single Co adatom at a densely packed step edge of Pt(100) / RPBE / energy change for attachment to the step from the lower terrace, relative to the terrace site -0.131 eV
lone Mg adatom at a square-microfaceted A step on Hf(0001) / RPBE (remark: the slab's magnetism may be an artefact) / energy change for attachment to the step from the lower terrace, relative to the terrace site -0.326 eV
individual Pt adatom at the Al(111) B-step with triangular microfacets / RPBE (remark: the adatom is metastable, as it's lower once it enters or rearranges the surface) / energy change for attachment to the step from the lower terrace, relative to the terrace site -0.950 eV
single Cr adatom at a densely packed step edge of Au(100) / RPBE / energy change for attachment to the step from the lower terrace, relative to the terrace site -0.226 eV